First-principles data

At the HSE06 (relaxed in HSE06) level, an interstitially incorporated N₂ molecule in amorphous indium-zinc oxide (In:Zn molar ratio of 5:1) (mean for sites next to voids, Fermi energy at the conduction band edge, with respect to gaseous N₂) (remark: a learned potential made the glass; not checked against measurements; without dispersion) shows a formation energy in charge state 0 of 1.33 eV.
According to HISS, absorbed moisture (a single H2O, molecular or as two -OH groups) in amorphous indium-gallium-zinc oxide with a metal atom ratio of 1:1:4 (remark: a learned potential made the glass; not checked against measurements, and a related check on crystals missed) has a standard deviation over sites beside voids of the energy as two hydroxyls less that as the whole molecule of 0.69 eV.
At the DLPNO-CCSD(T)/CBS//B3LYP-D4 plus ωB97M-V/SMD solvation level, the silicon nitride wet-etch step in which aqueous H₃O⁺ breaks the Si-N bond of the model cluster Si(OH)₃-N(SiH₃)₂ by acid hydrolysis (with 3 extra explicit water molecules and 1 M etchant, via an associative route) (remark: this method missed its lab check) shows a Gibbs free energy of association of the separated reactants into the reactant complex at 25 °C of 32.9 kJ/mol, a ΔG of TS1 for Si-O bond formation at 25 °C with respect to the separate reactants of 71.6 kJ/mol, a Gibbs energy of the addition intermediate at 25 °C measured from the isolated reactants of 55.2 kJ/mol, a ΔG_TS2 (Si-N breaking + H transfer, T = 25 °C, relative to the free reactants) of 63.2 kJ/mol and a product-complex free energy at 25 °C, referenced to the free reactants of 4.4 kJ/mol.
According to ωB97X-D3(BJ), the reactant complex of the gas-phase reaction Ru(tmm)(CO)2 + Si(OH)(CH3)(OSiH3)2 → RuH(OSi(CH3)(OSiH3)2)(tmm)(CO)2 (singlet; second reactant: a molecular model of a silanol beside a methyl; surface modeled: a low-k organosilicate; tmm: trimethylenemethane) has a ΔS with respect to the free reactants at 298 K and 1 bar of -209.5 J/(mol K), a Ru···Si separation in the additional bonding contact between the reactants of 2.45 Å, a MBO(Ru–Si) for the additional bond between reactants 1 and 2 of 0.62, a Ru···H separation in the additional bonding contact between the reactants of 1.64 Å, a MBO(Ru–H) for the additional bond between reactants 1 and 2 of 0.50 and a C···Si separation in the additional bonding contact between the reactants of 2.79 Å.
At the r2SCAN-D4/SMD//B3LYP-D4 level, the breaking of the Si-N bond of the SiN_x model cluster Si(NHSiH₃)₂(OH)-NHSiH₃ by the HF/H₃O⁺ pair in water (3 additional explicit water molecules, 1 M preassociated etchant, associative pathway) (remark: this method missed its lab check) shows a Gibbs free energy of association of the separated reactants into the reactant complex at 25 °C of 10.3 kJ/mol, a Gibbs free energy of the first transition state (Si-F bond formation and 2 H transfers) relative to the separated reactants at 25 °C of 30.6 kJ/mol, a Gibbs free energy at 25 °C of adduct intermediate Int1 referenced to the infinitely separated reactants of -16.2 kJ/mol, a Gibbs free energy change from the isolated reactants to the second transition state (hydrogen transfer) at 25 °C of -19.0 kJ/mol, a Gibbs energy ΔG of the 2nd intermediate (addition complex) relative to the infinitely separated reactants at 25 °C of -26.6 kJ/mol and a G(TS3, Si-N breaking) − ΣG(isolated reactants) at 25 °C of -6.0 kJ/mol.
According to transition-state theory on optB88-vdW//r2SCAN+rVV10, the reaction O-H* + PH3 → O-PH2* + H2 on a-Al₂O₃ (7.2 OH/nm²) (1.11 nm² periodic slab, gas held at 10 Pa) (remark: r2SCAN+rVV10 missed its lab check on sticking probabilities; includes a surface proton's move; one patch of a glass that a learned potential made; other bonds change too; the slab has a lower form) has a log₁₀ of the net reaction rate per surface site (s⁻¹) at 150 °C, side reactions ignored of -21.4, a log₁₀ of the net reaction rate per surface site (s⁻¹) at 250 °C, side reactions ignored of -17.2, a log₁₀ of the net reaction rate per surface site (s⁻¹) at 350 °C, side reactions ignored of -14.3 and a log₁₀ of the net reaction rate per surface site (s⁻¹) at 450 °C, side reactions ignored of -12.2.
At the PBEsol + Boltzmann transport with a constant mean free path level, orthorhombic Mo₂Ni₆P₃ [Pmmn, orthorhombic] (r2SCAN-relaxed structure, a < c < b) (remark: not checked against measurements) shows a transverse orbital magnetoresistance Δρ/ρ at Bλ = 100 T nm (averaged over three axes) of 2.7 %, a transverse orbital magnetoresistance Δρ/ρ at Bλ = 1000 T nm (averaged over three axes) of 55 %, a longitudinal orbital magnetoresistance Δρ/ρ at Bℓ = 100 T nm, averaged over three axes of 1.1 % and a longitudinal orbital magnetoresistance Δρ/ρ at Bℓ = 1000 T nm, averaged over three axes of 21 %.
According to B2GP-PLYP-D3(BJ)//ωB97X-D3(BJ), the gas-phase dissociative ionization e⁻ + HfCpMe3 → HfMe3 + Cp⁺ + 2 e⁻ (remark: not checked against measurements) has a 0 K thermochemical threshold energy of 13.07 eV.
At the rev-vdW-DF2//r2SCAN+rVV10 level, the reaction Hf(NMe2)4 → HfC8H24N4(H)* (in which the surface's O-H bond parts, with what it took from the surface in brackets; Hf(NMe2)4 = tetrakis(dimethylamido)hafnium) at a full inhibitor layer of 1,3-dimethylimidazol-2-ylidene (bound by IMe + H* → C5H9N2*; 0.8 per nm²) on a-HfO₂ (6.7 OH/nm²) (surface cell area 1.19 nm²) (remark: not checked against measurements; crowded by its periodic images; one patch of a glass that a learned potential made) shows an ETS − EIS, with the adsorbed state as initial state (IS) of 0.57 eV.
At the r2SCAN ΔSCF on r2SCAN+rVV10 geometries level, a surface Zr atom (bonded to 6 O, and to F of the adsorbate; 1.5 Å below the adsorbate-free surface's top heavy atom; one of 2 alike) beside reacted ClF3 (split into ClF (on O) and 2 × F (on Zr)) on surface-hydroxylated m-ZrO₂(1̄11) (4.5 OH_br/nm²) (surface concentration Γ = 0.75 nm⁻²) (remark: its lab check passed, but had no case like this; other products may be lower; less sure for a transition metal in a compound) shows a Zr 3d5/2 binding energy shift relative to the substrate peak of 0.12 eV, an initial-state contribution to the substrate-referenced zirconium 3d5/2 binding-energy shift of -0.07 eV and a final-state contribution to the Zr 3d5/2 core-level shift relative to the substrate peak of 0.19 eV.
At the DFT-HSE06 level, vacant O site near the junction of Al₂O₃ with the (001) surface of Ge (interface 2 between the lower (001) face of Ge and amorphous Al₂O₃, 3.4 Å into the Al₂O₃, 3 Al nearest neighbours) (remark: one site in one model; one charge is only metastable; a nearby site is lower; a lower state of another sort isn't counted; includes a wider rearrangement of the stack; not converged with the cell's size; a lower structure may be missing; this method missed its lab check; includes rebonding) shows a configuration-coordinate difference ΔQ between the +2 and 0 charge states of 9.6 amu^½ Å.
According to DFT-r2SCAN, an O atom (bonded to 1 In, 1 Ga and 1 Zn; 3.42 Å from the defect) at interstitial H (charge -1; as a hydroxyl; nearest metals Zn at 2.1 Å, Zn at 2.3 Å, Ga at 2.3 Å, In at 2.7 Å and In at 3.0 Å) in In-Ga-Zn oxide (amorphous, 2:1:1 metal atomic ratio) (remark: such values missed their lab check; a learned potential made the glass; it may ionize in a larger cell; metals trap two of the electrons, and in HSE06 such forms are almost never as stable as charge +1) has a C_Q(¹⁷O) of 4.41 MHz and a quadrupolar asymmetry parameter ηQ of 0.49.
According to r2SCAN with half a core hole, an O atom (of a hydroxyl; neighbours Ga at 1.93 Å (which has 4 O), In at 2.28 Å (6 O); H at 1.010 Å; 1.01 Å from the defect) at interstitial H (charge +1; as a hydroxyl; nearest metals Ga at 2.4 Å, In at 2.7 Å, Ga at 2.8 Å, In at 2.8 Å and In at 2.8 Å) in In-Ga-Zn oxide (amorphous, 4:2:3 metal atomic ratio) (1 eV line broadening, absolute energy scale set by the measured peak of ZnO) (remark: such values missed their lab check; a learned potential made the glass) has an oxygen K-edge XAS onset (0.25 Mb cross-section threshold) of 533.09 eV, a centroid energy of the O K-edge absorption spectrum between 528 and 548 eV of 539.89 eV, an oxygen K-edge absorption peak energy (1st of 2 peaks) of 535.7 eV and an energy position of oxygen K-edge XANES peak 2 of 2 of 539.8 eV.
According to HSE06-D3(BJ)//r2SCAN+rVV10, the etch reaction AlF3(s) + HNMe2(g) → AlF2(NMe2)(g) + HF(g) of AlF₃ bulk [R-3c] (remark: only r2SCAN+rVV10 has a lab check's verdict) has an overall reaction energy per removed atom of 3.97 eV.
At the HSE06 on r2SCAN geometries level, an O atom (bonded to 1 In, 2 Ga and 1 Zn at 1.89 to 2.18 Å) in InGaZnO₄ with an amorphous structure (pristine structure from quench run 6) (remark: such values missed their lab check; a learned potential made the glass) shows a C_Q(¹⁷O) of 2.33 MHz.
According to r2SCAN+rVV10, the reaction Mo(NtBu)2(NMe2)2 → Mo(NtBu)(NMe2)2* + NtBu* (Mo(NtBu)2(NMe2)2 = bis(tert-butylimido)bis(dimethylamido)molybdenum) at a full inhibitor layer of acetic acid (bound by AcOH → C2H3O* + O* + ½ H2; 3.9 per nm²) on pristine Mo(110) (surface cell area 1.54 nm²) (remark: not checked against measurements; an unconfirmed saddle; the inhibitors move aside, over an unknown barrier) has an apparent activation energy relative to the separated reactants of 0.49 eV, an ETS − EIS, with the adsorbed state as initial state (IS) of 1.51 eV and a change in transition-state energy on inhibition, inhibited minus uninhibited, most favourable site on each surface of 5.32 eV.
At the r2SCAN (VASP) level, Cu interstitial at the (111) intrinsic stacking fault in cubic AlP [F4̄3m, cubic] (charge state +1, relative to its most stable bulk site on the lower-energy side of the polar fault) (remark: not checked against measurements; uncertain by about 0.005 eV from the potential step across the fault) shows a site energy at 0.5 Å from the fault center toward the anion face, next to 3 P of 0.234 eV, a site energy at 1.5 Å from the fault center toward the anion face, next to 1 P and 1 Al of 0.393 eV, a site energy at 1.6 Å from the fault center toward the anion face, next to 3 P and 3 Al of 0.417 eV, an E_site (1.6 Å from the fault midplane toward the cation face, neighbors: 3 P + 3 Al) of 0.397 eV, an E_site (2.7 Å from the fault midplane toward the cation face, neighbors: 3 P) of 0.218 eV and a site energy at 4.4 Å from the fault center toward the anion face, next to 4 P of 0.058 eV.
At the r2SCAN+rVV10//rev-vdW-DF2 level, the reaction Mo((CH3)3CN)2(N(CH3)2)2(NH)* → Mo((CH3)3CN)2(N(CH3)2)(NH)* + N(CH3)2* on Mo/N-terminated β-Mo2N(001) (remark: the same calculation in rev-vdW-DF2 missed its lab check) shows a reaction barrier measured from the adsorbed reactant of 0.42 eV.
At the DFT-r2SCAN level, a freestanding 3.03 nm (110) film of cubic Al₃Sc [Pm3̄m, cubic] (21 atomic layers, Al-terminated on both sides, T = 300 K, transport along [001], projected onto atomic spheres) shows a proportion of conductance from surface states in the ballistic limit (weight within 5 Å of the surface exceeding 75%) of 11 %.
At the optB88-vdW//rev-vdW-DF2 level, loss of one H atom from adsorbed SiHOCH₃ to the surface, forming SiOCH₃* and H*, on Si-terminated TaSi₂(101̄2) (remark: not checked against measurements; the surface itself rearranges) shows a reaction energy with each species adsorbed separately of -0.06 eV.
At the DD-RSH-CAM level, Ga(Mo) in 2H-MoSe₂ (remark: this method missed its lab check) shows a (0/1-) CTL above the VBM of 0.52 eV, a (0/1-) CTL below the CBM of 0.86 eV, a (1-/2-) CTL above the VBM of 0.93 eV and a (1-/2-) CTL below the CBM of 0.45 eV.
At the PBEsol on rescaled r2SCAN geometries level, an excess chlorine atom in a-Ti₃₇Al₂₇C₃₆ (in one cell, at the most stable site, with nearby atoms Ti 2.41, Al 2.43, Ti 2.56, Ti 2.67, Ti 3.06 Å away, without zero-point energy) (remark: not checked against measurements; a learned potential made the glass) shows a dissolution energy per atom from gaseous Cl₂ at the most stable site of -1.21 eV.
According to DFT-r2SCAN, interstitial O in amorphous In-Ga-Zn oxide (In:Ga:Zn = 5:1:3) (at a site where it rests at charge 0 as a peroxide ion, with O bonded to Ga at 2.03 Å, Zn at 2.14 Å, In at 2.37 Å, and O bonded to Zn at 2.13 Å, Zn at 2.21 Å, In at 2.31 Å, Fermi level at the conduction band minimum, against ½O2) (remark: a learned potential made the glass; not checked against measurements, and a related check on crystals missed; one site in one model) has a formation energy in charge state 0 of 0.46 eV and a formation energy in charge state -2 of -0.54 eV.
At the DLPNO-CCSD(T)/CBS//B3LYP-D4 plus ωB97M-V/SMD solvation level, Si–O bond hydrolysis of Si(CH₃)₃-OCH₂CH₃ in water (model with 3 extra explicit waters, reacting directly in pure water without forming an adduct) (remark: this method missed its lab check; the change with temperature is unreliable) shows a log10(k_Eyring/s⁻¹) per bond at 80 °C in pure water of -12.2 and a log10(k_Eyring/s⁻¹) per bond at 160 °C in pure water of -9.3.